Simulation summary

We ran DD-PBE0 + transition-state theory with r²SCAN prefactors on (O2)_i in amorphous In–Ga–Zn–O (In:Ga:Zn = 3:2:1) (averaged over sites lining the voids) (remark: a learned potential made the glass; not checked against measurements; it may sooner change its charge at most sites; a lower hop is often missed; one hop doesn't show how mobile it is) and found that its log10 of the hop frequency (s⁻¹) of O2 over its lowest migration barrier at 100 °C, q = 0 is -14.0, its log10 of the hop frequency (s⁻¹) of O2 over its lowest migration barrier at 250 °C, q = 0 is -6.5 and its log10 of the hop frequency (s⁻¹) of O2 over its lowest migration barrier at 400 °C, q = 0 is -2.4.